[DD-PBE0 on HSE06 geometries] diamond (carbon), tin-aluminum pair (Sn_{C}–Al_{C}), charge 0, spin 1/2, about Cs symmetry, nucleus: C with 3 C at 1.47 to 1.53 Å and 1 Al at 1.81 Å, 2.21 Å from the atom with the most spin: isotropic ¹³C hyperfine coupling constant = 113 MHz, anisotropic ¹³C HFC A_aniso (A∥ = A_iso + 2A_aniso) = 41.9 MHz, net spin within the atom's Voronoi cell = 0.328 electrons
[r2SCAN on HSE06 geometries] β-silicon carbide, boron-aluminum pair (B_{C}–Al_{Si}), 3C polytype, charge -1, spin 1/2, about C3v symmetry, nucleus: C with 4 Si at 1.88 to 1.89 Å, 6.31 Å from the atom with the most spin, mean of 3 alike (remark: in a test radical the isotropic part was over 25% off the all-electron value): isotropic ¹³C hyperfine coupling constant = 3.64 MHz, anisotropic ¹³C HFC A_aniso (A∥ = A_iso + 2A_aniso) = 0.94 MHz
[HSE06] wurtzite aluminum nitride (space group P6₃mc), carbon-boron pair (C_{N}–B_{Al}), charge +2, spin 1/2, about Cs symmetry, nucleus: C with 1 N at 1.53 Å, 1 B at 1.54 Å and 2 Al at 2.33 Å, part of the defect and with the most spin: isotropic ¹³C hyperfine coupling constant = 70.0 MHz, anisotropic ¹³C HFC A_aniso (A∥ = A_iso + 2A_aniso) = 59.4 MHz, net spin within the atom's Voronoi cell = 0.630 electrons, s-orbital spin population in the atom's PAW sphere = 0.021 electrons, site-projected net spin of p character (PAW sphere) = 0.325 electrons